crystal	space group	case	functional	remark	result
amorphous SiO2 with one OH group to six Si (modelled as Si36O75H6)	-	one N2 molecule, at one cell's bottleneck, in a ring of 7 Si and 7 O atoms, centred 2.06 Å from the nearest atom of the undisturbed glass, closest contact N to H 2.26 Å, at the transition state	r2SCAN+rVV10	the glass is a bond-switching model	net molecular charge (Bader) -0.04 e; bond distance within the molecule 1.114 Å; max. glass-atom displacement 0.48 Å; glass strain energy 0.50 eV
bare β-Si3N4(0001)	-	reaction Hf(NEtMe)4 → Hf(NEtMe)3* + NEtMe* (dissociative adsorption), 1.50 nm² cell	ωB97M-V//r2SCAN+rVV10	not checked against measurements; other bonds change too	ΔE_rxn from the separated reactants to the product -6.28 eV
gas-phase reaction HfCp2Cl2 + C6H5OH → Hf(OC6H5)CpCl2 + CpH	-	second reactant: a molecular model of a phenolic hydroxyl; surface modeled: an oxidised carbon mask, or a resist	transition-state theory with Eckart tunneling on PBE0-D3(BJ)//ωB97X-D3(BJ)	not checked against measurements; part of the path wasn't followed, so the barrier may be higher	log10 of the high-pressure-limit rate constant (cm³ molecule⁻¹ s⁻¹) at 100 °C -24.3; log10 of the high-pressure-limit rate constant (cm³ molecule⁻¹ s⁻¹) at 200 °C -22.7; log10 of the high-pressure-limit rate constant (cm³ molecule⁻¹ s⁻¹) at 300 °C -21.5; log10 of the high-pressure-limit rate constant (cm³ molecule⁻¹ s⁻¹) at 400 °C -20.7
cleavage of hydrogen from surface-bound CH2NH, with CH2N and H both staying adsorbed, on Al3Ti(110) terminated by aluminum	-	-	optB88-vdW//rev-vdW-DF2	the same calculation in rev-vdW-DF2 missed its lab check	reaction barrier measured from the adsorbed reactant 0.81 eV; apparent activation energy relative to the gas-phase reactant -0.83 eV
gaseous TiF(NH3)	-	name: amminefluorotitanium	B2GP-PLYP-D3(BJ)//ωB97X-D3(BJ)	a ground state's spin is unsure	Eel(doublet) − Eel(quartet) 0.03 eV
N2 adsorbate on Ni(111)	-	-	rev-vdW-DF2	this method missed its lab check on binding energies	Gibbs free energy change on adsorption (harmonic) at 200 °C and 10 Pa 0.55 eV; Gibbs free energy change on adsorption (harmonic) at 300 °C and 10 Pa 0.77 eV; Gibbs free energy change on adsorption (harmonic) at 400 °C and 10 Pa 0.98 eV
t-HfO2:Gd (P42/nmc) with 12.5% Gd on the cation sublattice and 3.12% charge-compensating V_O on the O sublattice	-	film constrained in plane to the (001) net of the polar phase, biaxially strained by 0%, own lowest-energy orientation, alloy modeled by one Hf28Gd4O62 SQS	r2SCAN+rVV10	the tetragonal cell is distorted, and is tetragonal only on average	density 10.085 g cm⁻³; effective IR-active phonon frequency 250 cm^-1
[Ta(C2H2O3)(OH)3(H2O)](aq)	-	distorted octahedral, singlet, ligand bound by 1 alcohol O and 1 carboxyl O; ligand, in any protonation state: glycolate	B3LYP-D4/C-PCM with no outer waters	-	largest harmonic wavenumber 3822 cm^-1
single Ru adatom at a B step (with a triangular microfacet) of Ru(0001), with Ti in every third edge site	-	-	RPBE	the adatom is metastable, as it's lower once it enters or rearranges the surface; functionals disagree on its spin; the added element's arrangement is assumed	ΔE(terrace → step foot) -0.423 eV
low-density amorphous InGaZnO4 (5.53 g/cm³)	-	Zn atom (bonded to 4 O; 3.63 Å from the defect) at an O vacancy holding one H (charge -1; as H on metal; the missing O was bonded to 1 Ga and 2 Zn; nearest metals Ga at 1.6 Å, Zn at 2.4 Å, Zn at 2.8 Å, Zn at 3.3 Å and Ga at 3.3 Å)	HSE06 on r2SCAN geometries	such values missed their lab check; a learned potential made the glass; metals trap two of the electrons, and in HSE06 such forms are almost never as stable as charge +1	⁶⁷Zn quadrupolar coupling constant C_Q 23.9 MHz
InMg3	P63/mmc	r²SCAN geometry	r²SCAN	-	ρ₀λ product along a (constant mean free path approximation) 10.7 ×10⁻¹⁶ Ω m²; ρ₀λ product along c (constant mean free path approximation) 10.0 ×10⁻¹⁶ Ω m²; resistivity scaling figure of merit ρλ (constant-λ approximation, from orientation-averaged σ) 10.5 ×10⁻¹⁶ Ω m²
amorphous 3:1:1 indium-gallium-zinc oxide	-	nearest metal to an H on metal at interstitial H (charge -1)	LAK ΔSCF on r2SCAN geometries	not checked against measurements; a learned potential made the glass; some sites include a lasting rearrangement of the glass; most sites probably have a lower form	site-to-site variation (1σ) in the Zn 2p core-level shift across the 4 sites where the atom in question is Zn 0.27 eV
hydroxylated α-cristobalite SiO2(101) (single silanols, 4.9 OH/nm²)	-	band of the antisymmetric Zr-Cl stretch of Cl bonded to Zr (one mode per cell) at the reacting site after the step Hf-O-H* + ZrCl4 → Hf-O-ZrCl3* + HCl (earlier: HfCl4 binds at O-H and loses Cl as HCl, then H2O replaces the grafted group's Cl with OH, releasing HCl (three times)), cell area 1.6 nm²	rev-vdW-DF2	not checked against measurements; the product may have lower forms	IR intensity per cell with the field normal to the surface 43 km/mol
aqueous cleavage of the Si-N bond of Si(NH2)3-NHSiH3 (a cluster model of silicon nitride) by H2O2 (keeping its O-O bond)	-	1 M etchant, 3 more waters treated explicitly, associative channel, distinct from the lowest-lying path found	PBE0-D3(BJ)/SMD//B3LYP-D4	this method missed its lab check; ωB97M-V's Si-N barriers are far below those from measured etch rates	activation free energy at 25 °C (largest rise from the reactants or any earlier minimum) 51.7 kJ/mol
gas-phase reaction SbH2(NHtBu) → SbH2 + NHtBu	-	-	ωB97M-V//PBE0-D3(BJ)	not checked against measurements	bond dissociation enthalpy (BDE) at 298 K 229.3 kJ/mol; reaction Gibbs free energy at 298 K and 1 bar 177 kJ/mol; reaction Gibbs free energy at 500 K and 1 bar 141 kJ/mol; reaction Gibbs free energy at 700 K and 1 bar 106 kJ/mol
one Li atom on defect-free freestanding single-layer 1H-TaS2	-	at the top of the penetration barrier	rev-vdW-DF2	-	atom–sheet distance, measured from the sheet's mid-plane 0.00 Å; Bader charge on the Li atom 0.79 e; Hirshfeld moment on Li 0.00 μB; M_tot 0 μB; shortest Li–Ta interatomic distance 2.25 Å; shortest Li–S interatomic distance 2.40 Å
gas-phase dissociation MoCl3(PMe3)2⁺ → MoCl3(PMe3) + PMe3⁺	-	-	ωB97M-V//ωB97X-D3(BJ)	not checked against measurements; a ground state's spin is unsure	dissociation energy at 0 K 3.18 eV
amorphous 10:1:1 indium-gallium-zinc oxide	-	O atom (bonded to 2 In and 1 Zn; 1.83 Å from the defect) at interstitial H (charge -1; as a hydroxyl; nearest metals In at 2.5 Å, In at 2.8 Å, In at 2.8 Å, Ga at 2.8 Å and Zn at 2.9 Å)	r²SCAN	such values missed their lab check; a learned potential made the glass; it may ionize in a larger cell; metals trap two of the electrons, and in HSE06 such forms are almost never as stable as charge +1; includes a lasting rearrangement of the glass	¹⁷O quadrupole coupling C_Q (eQV_zz/h) -3.56 MHz; EFG asymmetry parameter η 0.85
S in place of one Si atom 3.0 Å below the Si-terminated NiSi2(111) surface	-	-	rev-vdW-DF2	this method missed its lab check on pure metals	E_f(S_Si) referenced to H2S(g) − H2(g) and solid Si 1.11 eV; segregation energy relative to the equivalent site 4.6 Å below the surface (negative if this site is favored) 0.06 eV
gaseous SiI(OMe)2	-	name: iododimethoxosilicon	ωB97X-D3(BJ)	-	Si Hirshfeld charge 0.36 e; I Hirshfeld charge -0.11 e; Hirshfeld charge on each methoxy ligand -0.13 e; Hirshfeld atomic spin population of silicon 0.62; Hirshfeld atomic spin population of iodine 0.19; spin population per OMe ligand (Hirshfeld) 0.09
amorphous In-Ga-Zn oxide (In:Ga:Zn = 2:1:2)	-	O atom (bonded to 1 In and 3 Zn; 2.78 Å from the defect) at interstitial H (charge -1; as H on metal; nearest metals Zn at 1.7 Å, Zn at 1.7 Å, In at 2.7 Å, In at 3.2 Å and Zn at 3.4 Å)	LAK on r2SCAN geometries	such values missed their lab check; a learned potential made the glass; usually not the lowest form at this charge; the sign means little, as η is near 1	¹⁷O quadrupole coupling C_Q (eQV_zz/h) 2.30 MHz
wurtzite AlN	P63mc	Al_{i}, q = +3	r²SCAN	-	Bader atomic charge at a single N site (distance to defect centre: 2.5 Å) -2.40 e; Bader atomic charge at a single Al site (distance to defect centre: 2.7 Å) 2.40 e; Al Bader charge (mean of 2 atoms, 3.6 Å from defect centre) 2.40 e; Bader atomic charge at a single N site (distance to defect centre: 3.6 Å) -2.39 e; Bader atomic charge at a single N site (distance to defect centre: 4.1 Å) -2.44 e
gas-phase dissociative ionization e⁻ + Hf(MeCp)2Me(OMe) → Hf(MeCp)2Me⁺ + OCH3 + 2 e⁻	-	-	r2SCAN-D4//ωB97X-D3(BJ)	not checked against measurements	reaction threshold energy from thermochemistry at 0 K 9.97 eV
atomic O adsorbed on bare cubic TaN(100), distorted	-	areal density of adsorbates: 0.65 nm⁻²	RPBE	the same calculation in r2SCAN+rVV10 missed its lab check; distant slab atoms move, so it may depend on the cell's size; the thin slab distorts; the surface is metastable, as it has a lower form; a bond of the surface opens	adsorption energy, defined as E(adsorbate/surface) − E(surface) − E(free adsorbate) -6.73 eV; adsorption energy referenced to half a gas-phase O2 molecule -3.83 eV